First-principles data

At the r²SCAN level, Ga3 Ge1 (I4/mmm) shows a nearest-neighbour Ga–Ga distance of 2.74 angstrom and a dNN(Ga–Ge) of 2.74 angstrom.